DFT results

Compound  Space group  System  Theory  Remark  Result
Ba3SiO5  I4/mcm  Cs substituting for Ba (8-fold site), 1 in 12  MACE-MPA-0 (machine-learned potential)  -  energy of substitution 3.29 eV
Ti3Zn3N  Fd-3m, no. 227  -  MS-PBEl  doubtful: it includes the strain energy of another functional's geometry  ΔEf -0.73 eV atom⁻¹
Pt8In (100)  I4/mmm, no. 139  d_slab = 4.2 Å  HSE06  -  calculated electronic band gap 0.00 eV
YSc4In3N8  C2/m, no. 12  neutral N monovacancy (next to 2 In, 2 Sc and 2 Y), 32 atoms per supercell  r²SCAN  -  mean outward relaxation of the nearest neighbours around the defect 0.004 angstrom; maximum change in position of a host atom 0.196 angstrom
Cu2NiO3 (010)  Pmmn, no. 59  d_slab = 18.7 Å  MACE-MPA-0 (machine-learned potential)  not the ground state  E_surf 1.12 J/m²
LiCa3SbO6  R-3c, no. 167  Sn incorporated on the Sb sublattice, 1 of 4 replaced  v2-sregTM  -  calculated largest energy gap near the Fermi level 3.894 eV; calculated E_gap (HOMO-LUMO) 0.000 eV
Cu11Sb3  Pm, no. 6  Co incorporated on the Cu sublattice (site 6 of 6), 1 of 22 replaced  SCAN+rVV10  doubtful  net spin magnetic moment per cell 1.9 Bohr magnetons
RuRh2Ga3  P-3m1, no. 164  -  SOGGA11  -  N(E) within ~0.4 eV of EF 0.258 states/eV per atom
Ga3Al2N2P3  Cm, no. 8  -  r²SCAN  -  a 11.95 angstrom; unit-cell edge length b 3.562 angstrom; c 8.741 angstrom
LaAlWO6 (11-20)  P312, no. 149  d_slab = 7.6 Å  r2SCAN+D3(BJ)  -  conduction band minimum below the vacuum level 3.75 eV
TiTa2Si2 (100)  P4/mbm, no. 127  d_slab = 9.9 Å  optB88-vdW  doubtful: it includes the strain energy of another functional's geometry  E_surf 2.90 J/m²
La2Rh3AlSi4  P-4m2, no. 115  neutral Rh monovacancy (5-fold site), relative to the pure elements, supercell of 30 atoms  r²SCAN  -  energy of formation 2.34 eV
CaZnAsH  R-3m, no. 166  neutral As on the Zn site, 56 atoms per supercell  r2SCAN+D3(BJ)  -  net spin magnetic moment per cell 1 Bohr magnetons; highest spin moment of any atom 0.141 Bohr magnetons
MoBiF6  R-3, no. 148  -  HSE06  doubtful: it relaxed to a cell whose proportions differ from the given one's by over 8%  calculated largest energy gap near the Fermi level 3.611 eV; calculated E_gap (HOMO-LUMO) 3.611 eV; highest spin moment of any atom 2.016 Bohr magnetons
α-cristobalite silicon(IV) oxide  -  Nb incorporated on the Si sublattice, 25% Nb doping  HSEsol  -  net spin magnetic moment per cell 1 Bohr magnetons; highest spin moment of any atom 0.673 Bohr magnetons
Na2S2O7 (sodium pyrosulphate)  P-1, no. 2  neutral O monovacancy (site 2 of 7), 44 atoms per supercell  BLYP  -  calculated largest energy gap near the Fermi level 5.038 eV; calculated E_gap (HOMO-LUMO) 5.038 eV